Simulation summary

| Crystal | Symmetry | Case | Functional | Bader charge of P (mean over 3 atoms 3.0 Å from the defect's centre) [e] | Bader charge of In (mean over 3 atoms 3.9 Å from the defect's centre) [e] | Bader charge of In (mean over 3 atoms 4.3 Å from the defect's centre) [e] | Bader charge of P (mean over 2 atoms 4.5 Å from the defect's centre) [e] | Bader charge of In (mean over 3 atoms 5.0 Å from the defect's centre) [e] | Bader charge of P (mean over 3 atoms 5.5 Å from the defect's centre) [e] |
|---|---|---|---|---|---|---|---|---|---|
| zinc-blende InP | F-43m | v_P–Mg_In complex, defect charge of +2 | r2SCAN | -1.12 | 0.76 | 0.83 | -0.81 | 0.82 | -0.81 |